tetragonal Sr2CaPd4Sb3 (space group P-4m2), V_{Sb}[0] defect (5-fold site), pure-element reservoirs, 30-atom supercell
functional: HSE06
remark: doubtful: it includes the strain energy of another functional's geometry
defect formation energy: 2.75 eV

Tl3SCl (space group C2/m), neutral Tl vacancy (next to 3 Cl and 1 S), 30-atom cell, from the pure elements
functional: HSE06
remark: doubtful: it includes the strain energy of another functional's geometry
defect formation energy: 0.75 eV

monoclinic ordered Si0.5Sn0.5 (space group C2), V_{Sn}[0] defect (site 3 of 3), 30-atom cell, Sn-rich growth conditions
functional: LDA
remark: doubtful: it includes the strain energy of another functional's geometry
defect formation energy: 2.68 eV

Ti5MnIr6 (space group Immm), neutral Mn-on-Ir antisite (13-fold site), 24-atom cell, from the pure elements
functional: r²SCAN
remark: doubtful: it includes the strain energy of another functional's geometry
defect formation energy: 1.69 eV

tetragonal Ca2Cu3ZnGe4 (space group P-4m2), B_{i}[0] defect, pure-element reservoirs, 30-atom supercell
functional: r2SCAN+SOC
remark: doubtful: it includes the strain energy of another functional's geometry
defect formation energy: 2.58 eV

tetragonal MnNi6Zn (space group P4/mmm), V_{Ni}[0] defect (site 1 of 2), pure-element reservoirs, 32-atom supercell
functional: r2SCAN+rVV10
defect formation energy: 1.78 eV

cubic Ca2AuGa (space group Fm-3m), Ga_{i}[0] defect, pure-element reservoirs, 32-atom supercell
functional: PBEsol
defect formation energy: 0.77 eV

BaMg9Al3 (space group P-1), neutral Al vacancy (next to 2 Al and 8 Mg), 26-atom cell, from the pure elements
functional: r2SCAN+SOC
remark: doubtful: it includes the strain energy of another functional's geometry
defect formation energy: 0.92 eV